First-principles data

| Formula | System | Theory | Remark | G_ads (harmonic), 10 Pa, 200 °C [eV] | G_ads (harmonic), 10 Pa, 300 °C [eV] | G_ads (harmonic), 10 Pa, 400 °C [eV] |
|---|---|---|---|---|---|---|
| adsorbed MoOBr₃ on silicon-terminated MoSi₂(101̄1) (hexagonal polymorph) | - | RPBE//rev-vdW-DF2 | the same calculation in rev-vdW-DF2 missed its lab check on binding energies; the surface itself rearranges; some starts fell apart, so it may be short-lived | 0.08 | 0.39 | 0.70 |
| CH₃ on Si-terminated NiSi₂(111) | - | RPBE//rev-vdW-DF2 | the same calculation in rev-vdW-DF2 missed its lab check on binding energies | -1.04 | -0.80 | -0.56 |
| O2 adsorbed on Ni-terminated δ-Ni2Si(100) (axes b < a < c) | - | optB88-vdW//rev-vdW-DF2 | the same calculation in rev-vdW-DF2 missed its lab check on binding energies; some starts fell apart, so it may be short-lived | -0.67 | -0.43 | -0.19 |
| Ni(acac)2 adsorbed on Al/Ni-terminated NiAl(110) | acac: acetylacetonate | rev-vdW-DF2 | this method missed its lab check on binding energies | -0.42 | -0.14 | 0.13 |
| CH₃NH₂/Mo(321) | - | r2SCAN+rVV10//rev-vdW-DF2 | the same calculation in rev-vdW-DF2 missed its lab check on binding energies | -0.28 | -0.04 | 0.19 |
| H2O adsorbed on Ru(10-11) | - | optB88-vdW//rev-vdW-DF2 | the same calculation in rev-vdW-DF2 missed its lab check on binding energies | 0.40 | 0.60 | 0.81 |
| CH₃CCH/PtSi(011), Si-terminated, axes b < a < c | - | optB88-vdW//rev-vdW-DF2 | the same calculation in rev-vdW-DF2 missed its lab check on binding energies | -0.91 | -0.64 | -0.38 |
| Si(CH₃)₃(OC(CH₃)(CHC(CH₃)(O))) adsorbed on the Ni(111) surface | - | optB88-vdW//rev-vdW-DF2 | the same calculation in rev-vdW-DF2 missed its lab check on binding energies | -0.38 | -0.04 | 0.30 |
| N(CH₃)₃/Rh(111) | - | optB88-vdW//rev-vdW-DF2 | the same calculation in rev-vdW-DF2 missed its lab check on binding energies | -0.11 | 0.14 | 0.40 |
| HCN(ads) on NiSi(111) with Ni/Si termination | - | r2SCAN+rVV10//rev-vdW-DF2 | the same calculation in rev-vdW-DF2 missed its lab check on binding energies | -1.10 | -0.84 | -0.57 |
| Ir(CH2CHCHCH2)Cp adsorbed on Ir(111) | - | r2SCAN+rVV10//rev-vdW-DF2 | the same calculation in rev-vdW-DF2 missed its lab check on binding energies | 0.03 | 0.31 | 0.60 |
| WOF2 adsorbed on Si-terminated tetragonal WSi2(112) | - | rev-vdW-DF2 | this method missed its lab check on binding energies; some starts fell apart, so it may be short-lived | -2.04 | -1.75 | -1.47 |
| WCl₃/W(110) | - | optB88-vdW//rev-vdW-DF2 | the same calculation in rev-vdW-DF2 missed its lab check on binding energies; some starts fell apart, so it may be short-lived | -4.20 | -3.90 | -3.61 |
| TiF₃ on the Si-terminated C49-TiSi₂(021) surface (a < c < b) | - | r2SCAN+rVV10//rev-vdW-DF2 | the same calculation in rev-vdW-DF2 missed its lab check on binding energies; the surface itself rearranges | -1.16 | -0.87 | -0.59 |
| SiCl₄/TiSi(210) adsorption system (Si-terminated surface, crystal axes chosen so that b < c < a) | - | optB88-vdW//rev-vdW-DF2 | the same calculation in rev-vdW-DF2 missed its lab check on binding energies | 0.52 | 0.76 | 0.99 |
| SiH₃Cl(ads) on CoSi(100) with Co/Si termination | - | rev-vdW-DF2 | this method missed its lab check on binding energies | -0.33 | -0.08 | 0.17 |
| TaBr₃ on Si-terminated TaSi₂(101̄2) | - | optB88-vdW//rev-vdW-DF2 | the same calculation in rev-vdW-DF2 missed its lab check on binding energies; the surface itself rearranges | -2.99 | -2.68 | -2.38 |
| Al(CH3CH(CH2)CH3)2(EtCp) adsorbed on Al-terminated RuAl(100) | - | rev-vdW-DF2 | this method missed its lab check on binding energies | -0.47 | -0.14 | 0.18 |
| AlHCl2 adsorbed on Cu(111) | - | RPBE//rev-vdW-DF2 | the same calculation in rev-vdW-DF2 missed its lab check on binding energies | 0.61 | 0.86 | 1.10 |
| N2 adsorbed on Hf/N-terminated HfN(100) | - | optB88-vdW//rev-vdW-DF2 | the same calculation in rev-vdW-DF2 missed its lab check on binding energies; the program warned about an electronic state | 0.30 | 0.51 | 0.72 |
| AlCp adsorbed on Al-terminated γ-TiAl(110) | - | rev-vdW-DF2 | this method missed its lab check on binding energies | -0.80 | -0.56 | -0.33 |
| iPr-dad adsorbed on Al/Co-terminated CoAl(110) | iPr-dad: 1,4-diisopropyl-1,4-diazabutadiene | optB88-vdW//rev-vdW-DF2 | the same calculation in rev-vdW-DF2 missed its lab check on binding energies | -1.64 | -1.31 | -0.99 |
| Hacac adsorbed on Al-terminated θ-CuAl2(001) | Hacac: acetylacetone (enol) | r2SCAN+rVV10//rev-vdW-DF2 | the same calculation in rev-vdW-DF2 missed its lab check on binding energies | -0.59 | -0.28 | 0.03 |
| adsorbed F atom on the Si-terminated IrSi(011) surface (axes b < a < c) | - | optB88-vdW//rev-vdW-DF2 | the same calculation in rev-vdW-DF2 missed its lab check on binding energies | -4.45 | -4.24 | -4.04 |
| cyclo-CH(CH₂CH₃)CH₂CH₂CH₂CH₂_ads at the Co(0001) surface | - | rev-vdW-DF2 | this method missed its lab check on binding energies | 0.49 | 0.75 | 1.00 |
| adsorbed NH₃ on β-phase Mo₂N(001) with a mixed Mo–N termination | - | rev-vdW-DF2 | this method missed its lab check on binding energies; the program warned about an electronic state | -0.16 | 0.06 | 0.27 |